Simulation summary

In experiments on NbAl3 (tI8 (Al3Ti type), I4/mmm), the band gap is 0 eV (a metal, no gap). At the DFT-PBEsol level, tetragonal NbAl3 intermetallic (P4/mmm) shows a theoretical band gap of 0.00 eV.
At the hybrid DFT (HSE06) level, rhombohedral CsAcTeSe (R3m) (uniaxial [11-20] strain of +1%, laterally clamped) shows a theoretical band gap of 2.77 eV.